DFT-HSE06 gives monoclinic ordered BeCu₂Sn₀.₅Ge₀.₅S₄ in C2, monoclinic (remark: doubtful: it includes the strain energy of another functional's geometry) an excess enthalpy over a mechanical mixture of I-4 BeCu₂GeS₄ and I-4 BeCu₂SnS₄ of 4.993 meV atom⁻¹.